DFT results

Within DFT-r2SCAN, CoNiPt [Cmcm, No. 63] is found to have a largest atomic magnetic moment of 2.13 μ_B, a saturation magnetization of 0.98 T, a Fermi-level spin polarization magnitude of 70 % and an energy by which FM order is favored over the best competing order of 68 meV per magnetic atom.